Simulation summary

B1 F10 P1 Sr1 [P-62m] was studied in r²SCAN, where its hole mass (in the ab plane) equals 16 m_e and its hole mass (along c) equals 11 m_e.

ZnTiO3 [P-1] was studied in r²SCAN, where its hole mass (at 9° from [110]) equals 2.6 m_e, its hole mass (at 17° from [01−1]) equals 4.4 m_e and its hole mass (at 25° from [10−1]) equals 6.9 m_e.